Calculated properties

wurtzite AlN with 12.5% Be and 12.5% Si on the cation sublattice (no applied stress, one SQS realization with cell contents Al36Be6Si6N48, uniformly poled (one domain)) was studied in r2SCAN+rVV10 (remark: this method missed its lab check), where its piezoelectric coefficient d33 equals 4.3 pm/V, its piezoelectric coefficient d31 equals -1.7 pm/V, its piezoelectric coefficient d15 equals -2.0 pm/V and its d33,f of a substrate-clamped film along the c axis equals 3.32 pm/V.
the gas-phase reaction SiHMe(OEt)2 + H2O → SiHMe(OH)(OEt) + EtOH was studied in PBE0-D3(BJ), where its absolute wavenumber of the transition state's imaginary normal mode equals 688 1/cm, its R_TS(O-H) for bond breaking equals 1.342 Å, its R_TS(Si-O) for bond breaking equals 1.841 Å, its interatomic distance between oxygen and hydrogen in the transition state, for the bond that forms equals 1.095 Å and its interatomic distance between silicon and oxygen in the transition state, for the bond that forms equals 1.922 Å.
Within r2SCAN-D4//ωB97X-D3(BJ), gaseous Zn(SiCl3)Cl (name: chloro(trichlorosilyl)zinc) (remark: not checked against measurements) is found to have an IE_v of 10.19 eV, an adiabatic ionisation energy of 9.70 eV, a VEA of 0.34 eV, an EA_ad of 1.40 eV and a vertical detachment energy (VDE) of the anion of 2.55 eV.
Cl-terminated Si0.5Ge0.5(100)-(2×1) (one Cl per dimer atom) was studied in HSE06 ΔSCF on r2SCAN+rVV10 geometries (remark: one random arrangement of the alloy; a 3p hole stands in for the 3d one), where its Ge 3d5/2 binding energy (interior line, about 6 Å deep, referenced to the vacuum level, calibrated to one measured line) equals 35.11 eV.